Simulation summary

With r2SCAN meta-GGA, we obtain for Al₅N₂PAs₂ (space group R3m) (under an applied pressure of 8 GPa) (remark: without LO-TO splitting) a top zone-centre optical mode of 755 1/cm.